Computed values

isolated neutral Ge–In diatomic system, lowest-lying state found, central collision (b = 0), energy in the centre-of-mass frame by scalar-relativistic PBE0 (remark: not checked against measurements) -> distance of closest approach at 1 eV 1.973 Å, distance of closest approach at 3 eV 1.848 Å, distance of closest approach at 10 eV 1.630 Å, distance of closest approach at 30 eV 1.387 Å, distance of closest approach at 100 eV 1.119 Å, distance of closest approach at 300 eV 0.889 Å
an isolated pair of neutral Na and La atoms, lowest electronic state found, head-on collision, by centre-of-mass energy by scalar-relativistic PBE0 (remark: not checked against measurements) -> distance of closest approach at 1000 eV 0.524 Å, distance of closest approach at 3000 eV 0.3518 Å
an isolated pair of neutral Mo and In atoms, lowest electronic state found, head-on collision, by centre-of-mass energy by scalar-relativistic Hartree-Fock (remark: not checked against measurements) -> distance of closest approach at 1000 eV 0.701 Å, distance of closest approach at 3000 eV 0.4987 Å
isolated neutral Ba–Pt diatomic system, lowest-lying state found, central collision (b = 0), energy in the centre-of-mass frame by scalar-relativistic MP2 (remark: not checked against measurements; less sure, as one determinant describes the pair poorly) -> distance of closest approach at 1000 eV 0.776 Å
isolated neutral Kr–Sn diatomic system, lowest-lying state found, central collision (b = 0), energy in the centre-of-mass frame by scalar-relativistic MP2 (remark: not checked against measurements) -> distance of closest approach at 1 eV 2.441 Å, distance of closest approach at 3 eV 2.159 Å, distance of closest approach at 10 eV 1.829 Å, distance of closest approach at 30 eV 1.525 Å, distance of closest approach at 100 eV 1.195 Å, distance of closest approach at 300 eV 0.930 Å
isolated neutral Rb–W diatomic system, lowest-lying state found, central collision (b = 0), energy in the centre-of-mass frame by scalar-relativistic ωB97M-V (remark: not checked against measurements; lacks spin-orbit coupling, which matters here) -> distance of closest approach at 1 eV 2.257 Å, distance of closest approach at 3 eV 2.054 Å, distance of closest approach at 10 eV 1.766 Å, distance of closest approach at 30 eV 1.490 Å, distance of closest approach at 100 eV 1.191 Å
isolated neutral Sn–I diatomic system, lowest-lying state found, central collision (b = 0), energy in the centre-of-mass frame by scalar-relativistic PBE0 (remark: not checked against measurements) -> distance of closest approach at 1000 eV 0.739 Å, distance of closest approach at 3000 eV 0.532 Å
an isolated pair of neutral Sn and La atoms, lowest electronic state found, head-on collision, by centre-of-mass energy by scalar-relativistic CCSD(T) (remark: not checked against measurements; less sure, as one determinant describes the pair poorly) -> distance of closest approach at 3 eV 2.109 Å, distance of closest approach at 10 eV 1.888 Å, distance of closest approach at 30 eV 1.623 Å
an isolated pair of neutral Li and Cs atoms, lowest electronic state found, head-on collision, by centre-of-mass energy by scalar-relativistic CCSD(T) (remark: not checked against measurements) -> distance of closest approach at 10 eV 1.486 Å, distance of closest approach at 30 eV 1.147 Å, distance of closest approach at 100 eV 0.802 Å, distance of closest approach at 300 eV 0.559 Å, distance of closest approach at 1000 eV 0.3448 Å, distance of closest approach at 3000 eV 0.2095 Å
an isolated pair of neutral Br and Cd atoms, lowest electronic state found, head-on collision, by centre-of-mass energy by scalar-relativistic ωB97M-V (remark: not checked against measurements) -> distance of closest approach at 1000 eV 0.662 Å, distance of closest approach at 3000 eV 0.4695 Å
isolated neutral Ga–Lu diatomic system, lowest-lying state found, central collision (b = 0), energy in the centre-of-mass frame by scalar-relativistic MP2 (remark: not checked against measurements) -> distance of closest approach at 1 eV 2.062 Å, distance of closest approach at 30 eV 1.386 Å, distance of closest approach at 100 eV 1.108 Å
isolated neutral Ba–Ta diatomic system, lowest-lying state found, central collision (b = 0), energy in the centre-of-mass frame by scalar-relativistic LDA (remark: not checked against measurements; lacks spin-orbit coupling, which matters here) -> distance of closest approach at 1 eV 2.042 Å, distance of closest approach at 3 eV 1.942 Å, distance of closest approach at 10 eV 1.766 Å, distance of closest approach at 30 eV 1.542 Å, distance of closest approach at 100 eV 1.262 Å
isolated neutral K–Re diatomic system, lowest-lying state found, central collision (b = 0), energy in the centre-of-mass frame by scalar-relativistic LDA (remark: not checked against measurements; lacks spin-orbit coupling, which matters here) -> distance of closest approach at 1 eV 2.082 Å, distance of closest approach at 3 eV 1.842 Å, distance of closest approach at 10 eV 1.589 Å, distance of closest approach at 30 eV 1.350 Å, distance of closest approach at 100 eV 1.071 Å
an isolated pair of neutral Ru and Cs atoms, lowest electronic state found, head-on collision, by centre-of-mass energy by scalar-relativistic Hartree-Fock (remark: not checked against measurements) -> distance of closest approach at 3 eV 2.235 Å, distance of closest approach at 10 eV 1.821 Å, distance of closest approach at 30 eV 1.537 Å, distance of closest approach at 100 eV 1.245 Å, distance of closest approach at 300 eV 0.987 Å, distance of closest approach at 1000 eV 0.721 Å
isolated neutral Br–Ru diatomic system, lowest-lying state found, central collision (b = 0), energy in the centre-of-mass frame by scalar-relativistic MP2 (remark: not checked against measurements) -> distance of closest approach at 1 eV 1.785 Å, distance of closest approach at 3 eV 1.716 Å, distance of closest approach at 10 eV 1.569 Å, distance of closest approach at 30 eV 1.368 Å, distance of closest approach at 100 eV 1.121 Å, distance of closest approach at 300 eV 0.889 Å
isolated neutral Br–Au diatomic system, lowest-lying state found, central collision (b = 0), energy in the centre-of-mass frame by scalar-relativistic Hartree-Fock (remark: not checked against measurements) -> distance of closest approach at 1 eV 1.947 Å, distance of closest approach at 3 eV 1.848 Å, distance of closest approach at 10 eV 1.664 Å, distance of closest approach at 30 eV 1.444 Å, distance of closest approach at 100 eV 1.179 Å, distance of closest approach at 300 eV 0.944 Å
isolated neutral Mg–Cr diatomic system, lowest-lying state found, central collision (b = 0), energy in the centre-of-mass frame by scalar-relativistic Hartree-Fock (remark: not checked against measurements) -> distance of closest approach at 1000 eV 0.4228 Å, distance of closest approach at 3000 eV 0.2728 Å
isolated neutral Na–Sc diatomic system, lowest-lying state found, central collision (b = 0), energy in the centre-of-mass frame by scalar-relativistic MP2 (remark: not checked against measurements) -> distance of closest approach at 1 eV 2.464 Å, distance of closest approach at 3 eV 1.907 Å, distance of closest approach at 10 eV 1.491 Å, distance of closest approach at 30 eV 1.191 Å, distance of closest approach at 100 eV 0.862 Å, distance of closest approach at 300 eV 0.608 Å
isolated neutral Fe–Co diatomic system, lowest-lying state found, central collision (b = 0), energy in the centre-of-mass frame by scalar-relativistic ωB97M-V (remark: not checked against measurements) -> distance of closest approach at 1 eV 1.746 Å, distance of closest approach at 3 eV 1.599 Å, distance of closest approach at 10 eV 1.358 Å, distance of closest approach at 30 eV 1.131 Å, distance of closest approach at 100 eV 0.909 Å, distance of closest approach at 300 eV 0.708 Å
isolated neutral S–Pd diatomic system, lowest-lying state found, central collision (b = 0), energy in the centre-of-mass frame by scalar-relativistic PBE0 (remark: not checked against measurements) -> distance of closest approach at 1000 eV 0.551 Å, distance of closest approach at 3000 eV 0.3769 Å
isolated neutral P–Au diatomic system, lowest-lying state found, central collision (b = 0), energy in the centre-of-mass frame by scalar-relativistic PBE0 (remark: not checked against measurements) -> distance of closest approach at 1 eV 1.733 Å, distance of closest approach at 3 eV 1.659 Å, distance of closest approach at 10 eV 1.505 Å, distance of closest approach at 30 eV 1.304 Å, distance of closest approach at 100 eV 1.055 Å, distance of closest approach at 300 eV 0.828 Å
an isolated pair of neutral Ni and Ba atoms, lowest electronic state found, head-on collision, by centre-of-mass energy by scalar-relativistic MP2 (remark: not checked against measurements) -> distance of closest approach at 30 eV 1.316 Å, distance of closest approach at 100 eV 1.078 Å, distance of closest approach at 300 eV 0.865 Å, distance of closest approach at 1000 eV 0.636 Å, distance of closest approach at 3000 eV 0.4557 Å
an isolated pair of neutral Na and Te atoms, lowest electronic state found, head-on collision, by centre-of-mass energy by scalar-relativistic CCSD(T) (remark: not checked against measurements) -> distance of closest approach at 1 eV 2.008 Å, distance of closest approach at 3 eV 1.855 Å, distance of closest approach at 10 eV 1.579 Å, distance of closest approach at 30 eV 1.282 Å, distance of closest approach at 100 eV 0.996 Å, distance of closest approach at 300 eV 0.762 Å
isolated neutral Ca–Zr diatomic system, lowest-lying state found, central collision (b = 0), energy in the centre-of-mass frame by scalar-relativistic ωB97M-V (remark: not checked against measurements) -> distance of closest approach at 1 eV 2.279 Å, distance of closest approach at 3 eV 1.938 Å, distance of closest approach at 10 eV 1.647 Å, distance of closest approach at 30 eV 1.369 Å, distance of closest approach at 100 eV 1.067 Å, distance of closest approach at 300 eV 0.815 Å